First-principles data

Task: estimate the HSE result for magnesium substituting for titanium in anatase titanium dioxide (space group I4$_1$/amd, tetragonal) (M$_{tot}$ = 1 μ_B at q = -1, M$_{tot}$ = 0 μ_B at q = -2) (remark: one charge is never the lowest (negative U); such values missed their lab check).
Answer: accepting-mode phonon energy ħΩ for charge state -1, along the -1/-2 configuration coordinate 38 meV, E(q = -2, R$_{eq}$ of q = -1) − E(q = -2, R$_{eq}$ of q = -2) 1.58 eV, electron–phonon coupling strength (Huang–Rhys factor) in charge state -2, from the geometry of charge state -1 33, accepting-mode phonon energy ħΩ for charge state -2, along the -1/-2 configuration coordinate 44 meV and free-to-bound emission linewidth at 0 K (electron capture in charge state -1) 0.64 eV

Q: What does harmonic transition-state theory on RPBE//rev-vdW-DF2 give for the surface reaction CH$_3$CH(CH$_3$)OH(ads) → CH$_3$CH(CH$_3$)O(ads) + H(ads) on Cp-covered Ru(0001) (1.9 Cp nm⁻²) (lateral cell area: 1.59 nm²) (remark: any barrier to entering the layer is left out; may be too fast, as any rise to the separated fragments isn't counted)?
A: The log10 γ (reaction probability per gas-phase collision with the surface, no blocking by the layer, 300 °C) is -10.8.

Q: What does ωB97X-D3(BJ) give for the reactant complex (RC) of the protolysis GaF$_3$(g) + CH$_3$SH(g) → Ga(CH$_3$S)F$_2$(g) + HF(g) (2S+1 = 1)?
A: The distance between the Ga and F atoms whose bond is broken in the reaction is 1.77 angstrom, the MBO of the Ga–F bond that breaks in the reaction is 0.94, the distance between the H and S atoms whose bond is broken in the reaction is 1.34 angstrom, the MBO of the H–S bond that breaks in the reaction is 0.95, the Ga–S separation for the bond created by the reaction is 2.41 angstrom and the MBO(Ga–S) for the bond formed during the reaction is 0.54.

Task: estimate the r²SCAN on r²SCAN+rVV10 geometries result for an O atom (in C3H9OSi; bonded to Si, and to Hf of the surface) of reacted SiMe3(OH) (split into C3H9OSi (on Hf) and H (on O)) on clean monoclinic HfO$_2$($\bar{1}$11) surface (coverage = 0.76/nm2) (remark: other products may be lower).
Answer: O Bader charge (ground state) -1.48 e, Bader charge on core-ionised O, counting the hole's positive charge -0.86 e and Bader electrons gained by the adsorbate upon core-hole creation (overestimates the charge transfer) 0.25

Q: What does r²SCAN give for a Ge dangling bond (backed by three Ge) with added Cl near the interface of GeO2 on Ge(001) (1.5 Å into the Ge from interface 2) (remark: one site in one model; the site was built around H, so may be tight; a lower structure may be missing; not checked against measurements)?
A: The passivation energy E$_{pass}$ vs. molecular Cl$_2$ (E$_F$ = E$_v$ + E$_g$/2 of Ge, exothermic if negative) is -1.20 eV and the passivation energy with HCl, releasing 1/2 H$_2$ (negative if exothermic, Fermi level at Ge midgap) is -0.23 eV.

Q: What does optB88-vdW//rev-vdW-DF2 give for Al(C$_2$H$_5$)$_3$* → Al(C$_2$H$_5$)$_2$* + C$_2$H$_5$* on the (110) face of RhAl, Al/Rh-terminated, with 5.9 Cl nm⁻² preadsorbed (lateral cell area: 1.01 nm²) (remark: the same calculation in rev-vdW-DF2 missed its lab check on clean surfaces' barriers; the layer rearranges into a higher form than its reference, and a lower one may exist; it may split as it lands; the saddle has no imaginary mode on a rigid slab)?
A: The E$_{TS}$ − E$_{IS}$, with the adsorbed reactant as initial state is 0.31 eV.

Task: estimate the r²SCAN+rVV10 result for the reaction O-H* + O-Zr(C5H5)(NMe2)2* → (O)2Zr(C5H5)(NMe2)* + HNMe2 (later ligand exchange; following O-H* + ZrCp(NMe2)3 → O-Zr(C5H5)(NMe2)2* + HNMe2; the grafted Zr is bonded to one O of the surface; one surface proton has also moved) on amorphous Ta$_2$O$_5$ with a surface OH concentration of 4.7 per nm² (lateral cell area of 1.27 nm²) (remark: one patch of a glass that a learned potential made; the starting surface has a lower form).
Answer: ΔZPE of reaction (to separated products) -0.03 eV

Q: What does HSE give for hafnium substituting for magnesium in magnesium oxide (charge 0, spin 1, about C2h symmetry, nucleus: O with 6 Mg at 2.10 to 2.11 Å, 3.64 Å from the atom with the most spin, mean of 4 alike)?
A: The a$_{iso}$(¹⁷O) is -7.05 MHz, the anisotropic ¹⁷O hyperfine coupling constant b (A∥ = a + 2b) is -0.40 MHz, the oxygen-17 quadrupole coupling constant (QCC) is 0.18 MHz, the EFG asymmetry parameter η is 0.41, the atomic spin population (Voronoi partitioning) is 0.009 electrons and the integrated s spin density inside the atomic PAW sphere is 0.001 electrons.

Q: What does HSE06 on r²SCAN geometries give for an O atom (bonded to 1 In, 1 Ga and 1 Zn; 2.89 Å from the defect) at an O vacancy holding two H (charge 0; as two H on metals; the missing O was bonded to 1 In and 2 Ga; nearest metals In at 1.9 Å, Ga at 2.0 Å, Ga at 2.5 Å, Ga at 3.2 Å and Ga at 3.6 Å) in amorphous In-Ga-Zn oxide (In:Ga:Zn = 2:3:1) (remark: such values missed their lab check; a learned potential made the glass; includes a lasting rearrangement of the glass)?
A: The ¹⁷O C_Q is 5.38 MHz.

Task: estimate the r²SCAN result for C substituting for Si at the coincidence interface of Si-terminated NiSi2(111) with Si-terminated 3C-SiC(111) (substituting for Si 0.9 Å from the interface plane, one solute atom per 1.13 nm², matched at 9:13 surface cells, rotated by 13.9°, SiC strained by 2.9% and 2.9%) (remark: not checked against measurements; an idealized interface, with no sites tried inside the SiC).
Answer: segregation energy from its most stable form, off the lattice sites beside an empty Si site, in bulk NiSi2 (negative if bound) -1.32 eV

Task: estimate the r²SCAN result for the vacancy-yttrium pair ($\mathrm{V_{O}}$–$\mathrm{Y_{Zr}}$) in monoclinic zirconia (+1 charge state, on the oxygen site with 3 zirconium neighbors between 2.05 and 2.16 Å).
Answer: O Bader charge averaged over 2 atoms located 3.1 Å from the center of the defect -1.34 e, O Bader charge averaged over 2 atoms of the type with the lower signed value among 2 types 3.2 Å from the defect center -1.38 e, Bader charge of one O atom 3.2 Å from the defect center (higher value of the 2 types at that distance) -1.32 e, Zr Bader charge (one atom, 3.2 Å from the defect center) 2.62 e, O Bader charge (one atom, 3.3 Å from the defect center) -1.36 e and Zr Bader charge (one atom, 3.7 Å from the defect center) 2.67 e

Task: estimate the r²SCAN result for an O vacancy with added F near the interface of amorphous HfO2 on amorphous SiO2 (5.5 Å into the amorphous HfO2 from interface 1) (remark: one site in one model; a lower structure may be missing; not checked against measurements).
Answer: E$_b$(F) at E$_F$ = E$_V$ of a-HfO$_2$ (vs. free F atom, E$_b$ > 0 means bound) 4.15 eV and binding energy with respect to atomic F (positive = exothermic binding) at E$_F$ = E$_V$ + E$_g$/2 of amorphous HfO$_2$ 6.37 eV

Task: estimate the r²SCAN+rVV10//rev-vdW-DF2 result for dissociation of adsorbed Si$_3$H$_8$ into SiH$_3$SiHSiH$_3$* and H* on Si-terminated NiSi$_2$(111) bearing 1.7 PF$_3$ per nm² (lateral cell area: 1.15 nm²) (remark: the same calculation in rev-vdW-DF2 missed its lab check on clean surfaces' barriers; an adsorbed state may be short-lived).
Answer: activation energy of the reverse reaction from the separately adsorbed products 1.64 eV

Q: What does HSE give for C on Si's site near the interface of SiO2 on the polar faces of 4H-SiC (5.2 Å into the amorphous SiO2 from interface 2, the C face, (000-1), of 4H-SiC against SiO2, at a site bonded to 4 O) (remark: one site in one model; a metastable level; not converged with the cell's size; this method missed its lab check; includes rebonding)?
A: The mass-weighted structural difference between the equilibrium geometries in charge states -1 and -2 is 12.1 amu^½ Å.

Task: estimate the GGA-PBEsol result for Si/Ce co-doped tetragonal Hf$_{0.5}$Zr$_{0.5}$O$_2$ (P42/nmc) with 6.25% Si and 6.25% Ce on the cation sites (zero external stress, random alloy modelled by one Hf$_{14}$Zr$_{14}$Si$_2$Ce$_2$O$_{64}$ SQS) (remark: not checked against measurements; the tetragonal cell is distorted, and is tetragonal only on average).
Answer: calculated energy gap (counting any defect levels) 2.1 eV

Task: estimate the r²SCAN+rVV10 with HSE06 band edges result for chlorine substituting for phosphorus in indium phosphide (under the most favourable growth conditions for the dopant, Δμ_Cl = -2.02 eV and Δμ_P = -0.71 eV relative to the elemental phases) (remark: not checked against measurements).
Answer: defect formation energy at the valence band maximum (q = -1) 4.05 eV and defect formation energy at the valence band maximum (q = -2) 5.60 eV

Q: What does ωB97X-D3(BJ) give for an intermediate of the gas-phase silylation RuF5 + Si2Cl6 → Ru(SiCl3)F4 + SiCl3F (quartet, whose only reacting bonds are the old Ru-F and the new Si-F)?
A: The ΔS with respect to the free reactants at 298 K and 1 bar is -152.3 J/(mol K), the length of the additional Ru-Cl bond between the two reactants is 2.49 angstrom, the order of the additional ruthenium-chlorine bond between the two reacting species from Mayer analysis is 0.48, the sum of Hirshfeld charges on the atoms of the first reactant is -0.43 e and the sum of atomic spin populations over the first reactant is 2.05.

Q: What does TASK on r²SCAN geometries give for rhombohedral InGaZnO$_4$ (R3m) with Y substituting for 11.1% of the Zn (1.4×10²¹ dopants per cm³) (crystalline, Ga and Zn in distinct layers, ordered neutral dopants, lattice constants fixed at pristine r2SCAN values, SOC neglected) (remark: the same calculation in HSE06 missed its lab check)?
A: The Moss–Burstein shift from rigid-band filling of the pure host to the same electron concentration is 1.265 eV, the Drude effective mass of the dopant-free host with as many conduction electrons, modelled with rigid bands is 0.476 mₑ and the unscreened plasma frequency ħω_p (rigid-band model of the undoped host, same electron density) is 1.99 eV.

Task: estimate the r²SCAN+rVV10//rev-vdW-DF2 result for the reaction TiCpCl3* + SiCl3* → TiCpCl2* + SiCl4* on Si-terminated C49-TiSi2(021) (axes a < c < b) (remark: the same calculation in rev-vdW-DF2 missed its lab check; an adsorbed state has a lower form, perhaps behind a barrier; a lower path, on which other bonds change too, may exist).
Answer: E$_{TS}$ − E$_{IS}$, with the reactants adsorbed separately as the initial state 1.94 eV

Task: estimate the r²SCAN+rVV10 result for bismuth substituting for cadmium in hexagonal cadmium selenide.
Answer: Q$_{Bader}$(Bi), q = +1 1.14 e

Task: estimate the r²SCAN result for near-interfacial nitrogen vacancy in the Si$_3$N$_4$/GaN(1$\bar{1}$00) system (6.3 Å inside the GaN layer from interface no. 2, 4-fold Ga coordination) (remark: one site in one model; one charge is only metastable; the same calculation in HSE06 missed its lab check).
Answer: energy of the 0/-1 transition level relative to the valence-band edge of GaN 2.53 eV

Task: estimate the r²SCAN result for an O atom (bonded to 2 Ga and 1 Zn; 3.44 Å from the defect) at interstitial H (charge -1; as H on metal; nearest metals Ga at 1.6 Å, Zn at 1.9 Å, Ga at 3.0 Å, Ga at 3.3 Å and Ga at 3.6 Å) in non-crystalline Ga-Zn oxide of metal composition Ga:Zn = 2:1 (remark: such values missed their lab check; a learned potential made the glass; usually not the lowest form at this charge; includes a lasting rearrangement of the glass).
Answer: ¹⁷O C_Q 5.13 MHz and EFG asymmetry parameter η 0.24

Task: estimate the RPBE result for Fe5 cluster on Ta(110) (without surface reaction) (remark: the same calculation in r2SCAN+rVV10 missed its lab check).
Answer: energy of the heaped or upright form relative to the flat-lying form 1.03 eV

Q: What does ωB97M(2) with measured sublimation enthalpies give for the reaction Cu(hfac)2(g) + 21/4 O3(g) → Cu(s) + 5/2 CF4(g) + 7/4 CO2(g) + 23/4 CO(g) + 21/4 O2(g) + 2 HF(g) (hfac: hexafluoroacetylacetonate) (remark: the same calculation in ωB97M-V missed its lab check)?
A: The Δ$_r$H(298 K) is -20.63 eV.

Q: What does r²SCAN-D4/SMD//B3LYP-D4 give for the aqueous Si-H bond oxidation of an edge SiH-H on a Si₁₀ cluster model of H-terminated Si(100), by H$_2$O$_2$ (with HF) (+3 explicit H2O, [preassociated etchant] = 1 M, one-step oxidation) (remark: this method missed its lab check)?
A: The Gibbs free energy of activation ΔG‡ at 25 °C for the greatest climb from the reactants or any previously reached minimum is 93.4 kJ/mol and the log10 of the pseudo-first-order Eyring rate constant per bond in s⁻¹ at 25 °C and 1 mol/L preassociated etchant is -3.6.

Q: What does r²SCAN ΔSCF on r²SCAN+rVV10 geometries give for a surface O atom (bonded to 3 La, and to Si of the adsorbate; 0.1 Å below the adsorbate-free surface's top heavy atom) beside reacted SiH2I2 (split into H2ISi (on O) and I (on La)) on hydroxylated hexagonal La2O3(0001), with 10.0 OH per nm² (coverage 0.83 per nm²) (remark: its lab check passed, but had no case like this; one of several forms of this termination; the surface is metastable, as it has a lower form; other products may be lower; a little less sure, as it converged slowly)?
A: The O 1s core-level binding energy (CLBE, from the surface's pre-adsorption vacuum level, aligned to one measured peak) is 533.92 eV.

Task: estimate the HSE06 on r²SCAN geometries result for an O atom (bonded to 3 In and 1 Zn; 3.78 Å from the defect) at an O vacancy (charge 0; the missing O was bonded to 2 In and 1 Zn; nearest metals In at 1.2 Å, In at 2.1 Å, Zn at 2.2 Å, Zn at 3.1 Å and In at 3.4 Å) in non-crystalline In-Zn oxide of metal composition In:Zn = 5:1 (remark: such values missed their lab check; a learned potential made the glass; the sign means little, as η is near 1).
Answer: ¹⁷O C_Q -3.27 MHz

Q: What does TASK on r²SCAN geometries give for α-Ga2O3 (R-3c) with Si on 1.56% of the Ga sites (6.5×10²⁰ cm⁻³) (periodic array of neutral dopants, at the undoped r2SCAN lattice, no spin-orbit coupling) (remark: not checked against measurements)?
A: The dopant-induced VB edge shift (host-core reference) is -0.008 eV, the valence-band-edge spectral weight after doping is 97 %, the Si character of the VBM is 0.0 %, the conduction-band shift ΔE$_c$ relative to the undoped crystal, aligned at the host cores is -0.046 eV, the unfolded spectral weight of the conduction band minimum is 100 % and the Si character of the CBM is 0.5 %.

Task: estimate the optB88-vdW//rev-vdW-DF2 result for the reaction CCHCC(O)CH2CH2CC* → CCCH2CH2CO* + CCHC* on Ir(100) (remark: not checked against measurements).
Answer: ΔE of reaction with adsorbates at infinite separation 0.25 eV

Task: estimate the r²SCAN on HSE06 geometries result for Al on Si's site next to a vacancy of O in ZrSiO4 (space group I41/amd) (charge 0, spin 1/2, about Cs symmetry, nucleus: O with 1 Al at 1.72 Å and 2 Zr at 2.05 to 2.22 Å, 1.72 Å from the atom with the most spin, mean of 2 alike) (remark: in a test radical the isotropic part was over 25% off the all-electron value).
Answer: a$_{iso}$(¹⁷O) -14.8 MHz and anisotropic ¹⁷O hyperfine coupling constant b (A∥ = a + 2b) -3.70 MHz

Task: estimate the r²SCAN-D4/SMD//B3LYP-D4 with no outer waters and a literature proton hydration energy result for the aqueous reduction reaction [Cu(C$_6$H$_5$O)(H$_2$O)$_5$]⁺ + e⁻ ⟶ [Cu(C$_6$H$_5$O)(H$_2$O)] + 4 H$_2$O (ligand, in any protonation state: phenolate) (remark: the same calculation in ωB97M-V/SMD missed its lab check; the method's mean absolute error on like measurements is 0.26 V).
Answer: standard electrode potential relative to the standard hydrogen electrode (SHE) 0.14 V

Q: What does DD-r²SCAN give for molybdenum substituting for aluminum in aluminum nitride (M$_{tot}$ = 4 μ_B at q = -1, M$_{tot}$ = 5 μ_B at q = -2) (remark: such barriers missed their lab check, and real ones can be far lower)?
A: The classical e⁻ capture barrier (CCD curve crossing, q$_{initial}$ = -1) is 0.00 eV and the Marcus electron-capture barrier, q = -1 is 0.00 eV.